First-principles data

compound  system  functional  remark  absolute IR intensity A per cell (E-field perpendicular to the surface) [km/mol]
(101)-oriented alpha-cristobalite SiO₂ with 4.9 Q3 Si-OH surface sites per nm²  band of the Si-O stretch of OH bonded to Si (the lower in wavenumber of 2 such; one mode per cell) at the reacting site after the step Zn-O-H* + Hf(NMe2)4 → Zn-O-Hf(NMe2)3* + HNMe2 (earlier: ZnMe2 binds at O-H and loses Me as CH4, then H2O replaces the grafted group's Me with OH, releasing CH4), simulation cell of 1.6 nm²  DFT (PBEsol)  not checked against measurements; the product may have lower forms  48